First-principles data

Within LC-ωPBE-D3(BJ)/SMD//B3LYP-D4 with no outer waters and a literature proton hydration energy, the aqueous equilibrium [Hf(C4H3O6)(OH)(H2O)3] ⇌ [Hf(C4H3O6)(OH)2(H2O)]⁻ + H2O + H⁺ (ligand, in any protonation state: L-tartrate) (remark: the same calculation in ωB97M-V/SMD missed its lab check; the method's mean absolute error on like measurements is 4.1 log units) is found to have a pKa value at 25 °C of 1.8.
H⁺ release from aqueous [Ga(C₆H₆O₇)(H₂O)₄]⁺ with elimination of H₂O to form dissolved [Ga(C₆H₅O₇)(H₂O)₃] (ligand, in any protonation state: citrate) was studied in r2SCAN-D4/SMD//B3LYP-D4 with 12 explicit outer waters (remark: the same calculation in ωB97M-V/SMD missed its lab check; the method's mean absolute error on like measurements is 2.6 log units), where its pKa value at 25 °C equals 2.1.
[Cr(C₃H₄N₂)(H₂O)₅]3+ = [Cr(C₃H₄N₂)(OH)(H₂O)₄]2+ + H+ (aqueous) (ligand, in any protonation state: pyrazole) was studied in LC-ωPBE-D3(BJ)/SMD//B3LYP-D4 with no outer waters and a literature proton hydration energy (remark: the same calculation in ωB97M-V/SMD missed its lab check; the method's mean absolute error on like measurements is 4.1 log units), where its pKa value at 25 °C equals -2.6.
the aqueous equilibrium [Fe(C4H5O6)(H2O)4]²⁺ ⇌ [Fe(C4H4O6)(H2O)4]⁺ + H⁺ (ligand, in any protonation state: L-tartrate) was studied in ωB97M-V/C-PCM//B3LYP-D4 with no outer waters and a literature proton hydration energy (remark: the same calculation in ωB97M-V/SMD missed its lab check), where its pKa value at 25 °C equals -13.7.
Within r2SCAN-D4/SMD//B3LYP-D4 with 12 explicit outer waters, the solution-phase equilibrium [Co(C₂H₅O₇P₂)(H₂O)₄]⁻ ⇄ [Co(C₂H₄O₇P₂)(H₂O)₄]²⁻ + H⁺ (solvent: water) (ligand, in any protonation state: 1-hydroxyethane-1,1-diphosphonate) (remark: the same calculation in ωB97M-V/SMD missed its lab check; the method's mean absolute error on like measurements is 2.6 log units) is found to have a pKa value at 25 °C of 5.6.
Within PBE0-D3(BJ)/SMD//B3LYP-D4 with 12 explicit outer waters, the ionization equilibrium C₄H₇NO₄ ⇌ H⁺ + C₄H₆NO₄⁻ (aqueous) (ligand, in any protonation state: iminodiacetate) (remark: the method's mean absolute error on like measurements is 1.6 log units) is found to have a pKa value at 25 °C of 3.5.
H⁺ release from aqueous [Zn(NO₃)(H₂O)₅]⁺ with elimination of H₂O to form dissolved [Zn(NO₃)(OH)(H₂O)₃] (ligand, in any protonation state: nitrate) was studied in ωB97M-V/SMD//B3LYP-D4 with no outer waters and a literature proton hydration energy (remark: this method missed its lab check; the method's mean absolute error on like measurements is 4.1 log units), where its pKa value at 25 °C equals 6.4 and its ΔG°_rxn(25 °C) equals 36.7 kJ/mol.
Within ωB97M-V/SMD//B3LYP-D4 with 12 explicit outer waters, the aqueous equilibrium [FeCl3(H2O)3] ⇌ [FeCl3(OH)]⁻ + 2 H2O + H⁺ (remark: this method missed its lab check; the method's mean absolute error on like measurements is 1.6 log units) is found to have a pKa value at 25 °C of 7.6 and a ΔG°_rxn(25 °C) of 43.4 kJ/mol.
the reaction of [SbCl(OH)₂] with H₂O in water to give [SbCl(OH)₃]⁻ and H⁺ was studied in ωB97M-V/C-PCM//B3LYP-D4 with no outer waters and a literature proton hydration energy (remark: the same calculation in ωB97M-V/SMD missed its lab check), where its pKa value at 25 °C equals 0.3.
Within ωB97M-V/SMD//B3LYP-D4 with no outer waters and a literature proton hydration energy, the equilibrium [MoOF(OH)₃]⁻(aq) + H₂O ⇌ [MoOF(OH)₄]²⁻(aq) + H⁺(aq) (remark: this method missed its lab check; the method's mean absolute error on like measurements is 4.1 log units) is found to have a pKa value at 25 °C of 17.2 and a ΔG°_rxn(25 °C) of 97.9 kJ/mol.
Within r2SCAN-D4/SMD//B3LYP-D4 with no outer waters and a literature proton hydration energy, the aqueous equilibrium [Co(NH3)4(H2O)2]³⁺ ⇌ [Co(NH3)4(OH)(H2O)]²⁺ + H⁺ (remark: the same calculation in ωB97M-V/SMD missed its lab check; the method's mean absolute error on like measurements is 4.0 log units) is found to have a pKa value at 25 °C of 0.6.
the ionization equilibrium C₃H₇NO₂ ⇌ H⁺ + C₃H₆NO₂⁻ (aqueous) (ligand, in any protonation state: β-alaninate) was studied in ωB97M-V/C-PCM//B3LYP-D4 with no outer waters and a literature proton hydration energy (remark: the same calculation in ωB97M-V/SMD missed its lab check), where its pKa value at 25 °C equals 11.3.
Within ωB97M-V/SMD//B3LYP-D4 with no outer waters and a literature proton hydration energy, [Ru(OH)₃(H₂O)₃]⁺(aq) = [Ru(OH)₄(H₂O)₂](aq) + H⁺(aq) (remark: this method missed its lab check; the method's mean absolute error on like measurements is 4.1 log units) is found to have a pKa value at 25 °C of 0.1 and a ΔG°_rxn(25 °C) of 0.8 kJ/mol.
[Ir(NH₃)(H₂O)₅]3+ = [Ir(NH₃)(OH)(H₂O)₄]2+ + H+ (aqueous) was studied in ωB97M-V/SMD//B3LYP-D4 with 12 explicit outer waters (remark: this method missed its lab check; the method's mean absolute error on like measurements is 1.6 log units), where its pKa value at 25 °C equals 4.2 and its ΔG°_rxn(25 °C) equals 24.1 kJ/mol.
the aqueous equilibrium H2SO3 ⇌ HSO3⁻ + H⁺ (ligand, in any protonation state: sulfite) was studied in r2SCAN-D4/SMD//B3LYP-D4 with 12 explicit outer waters (remark: the method's mean absolute error on like measurements is 2.0 log units), where its pKa value at 25 °C equals -1.0.
Within ωB97M-V/C-PCM//B3LYP-D4 with no outer waters and a literature proton hydration energy, the ionization of [Al(HSO₄)(H₂O)₅]²⁺ in water to H⁺ and the conjugate base [Al(SO₄)(H₂O)₅]⁺ (ligand, in any protonation state: sulfate) (remark: the same calculation in ωB97M-V/SMD missed its lab check) is found to have a pKa value at 25 °C of -13.4.
Within DLPNO-CCSD(T)/CBS//B3LYP-D4 plus ωB97M-V/SMD solvation with no outer waters and a literature proton hydration energy, the aqueous equilibrium [VO(OH)(H2O)4]²⁺ ⇌ [VO2(H2O)4]⁺ + H⁺ (remark: the same calculation in ωB97M-V/SMD missed its lab check; the method's mean absolute error on like measurements is 4.4 log units) is found to have a pKa value at 25 °C of -14.3.
Within LC-ωPBE-D3(BJ)/SMD//B3LYP-D4 with no outer waters and a literature proton hydration energy, the aqueous acid–base equilibrium C₇H₇N₂⁺ ⇌ H⁺ + C₇H₆N₂ (ligand, in any protonation state: benzimidazole) (remark: the same calculation in ωB97M-V/SMD missed its lab check; the method's mean absolute error on like measurements is 3.8 log units) is found to have a pKa value at 25 °C of 6.5.
Within ωB97M-V/C-PCM//B3LYP-D4 with no outer waters and a literature proton hydration energy, the solution-phase equilibrium [MoO₃(OH)]⁻ ⇄ [MoO₄]²⁻ + H⁺ (solvent: water) (remark: the same calculation in ωB97M-V/SMD missed its lab check) is found to have a pKa value at 25 °C of 13.1.
the acid dissociation [Ni(SO₄)(H₂O)₅] ⇌ [Ni(SO₄)(OH)(H₂O)₄]⁻ + H⁺ in water (ligand, in any protonation state: sulfate) was studied in r2SCAN-D4/SMD//B3LYP-D4 with no outer waters and a literature proton hydration energy (remark: the same calculation in ωB97M-V/SMD missed its lab check; the method's mean absolute error on like measurements is 4.0 log units), where its pKa value at 25 °C equals 13.3.
Within ωB97M-V/SMD//B3LYP-D4 with 12 explicit outer waters, the acid dissociation C₂H₇O₇P₂⁻ ⇌ C₂H₆O₇P₂²⁻ + H⁺ in aqueous solution (ligand, in any protonation state: 1-hydroxyethane-1,1-diphosphonate) (remark: the method's mean absolute error on like measurements is 1.1 log units) is found to have a pKa value at 25 °C of 0.5 and a ΔG°_rxn(25 °C) of 2.8 kJ/mol.
Within LC-ωPBE-D3(BJ)/SMD//B3LYP-D4 with no outer waters and a literature proton hydration energy, the solution-phase equilibrium [MoO₂F₃(H₂O)]⁻ ⇄ [MoO₂F₃(OH)]²⁻ + H⁺ (solvent: water) (remark: the same calculation in ωB97M-V/SMD missed its lab check; the method's mean absolute error on like measurements is 4.1 log units) is found to have a pKa value at 25 °C of 12.0.
Within ωB97M-V/C-PCM//B3LYP-D4 with no outer waters and a literature proton hydration energy, [In(NH₂OH)(H₂O)₅]3+ = [In(NH₂OH)(OH)(H₂O)₄]2+ + H+ (aqueous) (ligand, in any protonation state: hydroxylamine) (remark: the same calculation in ωB97M-V/SMD missed its lab check) is found to have a pKa value at 25 °C of -8.5.
the aqueous equilibrium [Sn(H2O)6]⁴⁺ ⇌ [Sn(OH)(H2O)5]³⁺ + H⁺ was studied in ωB97M-V/SMD//B3LYP-D4 with 12 explicit outer waters plus a DLPNO-CCSD(T) correction found without them (remark: the same calculation in ωB97M-V/SMD missed its lab check; the method's mean absolute error on like measurements is 1.9 log units), where its pKa value at 25 °C equals -7.1.